Calculated properties

| formula | space group | theory | remark | formation energy referenced to the Cc phases of InAl2P3 and InGa2P3 [meV per atom] |
|---|---|---|---|---|
| InAlGaP3 | #9 | r²SCAN+D3(BJ)-ATM | doubtful: it includes the strain energy of another functional's geometry | 1.888 |